{"compound": "Ba₂CrRuO₆", "space_group": "P6̄m2, #187", "method": "r2SCAN", "shear modulus μ [GPa]": 67, "elastic modulus [GPa]": 169}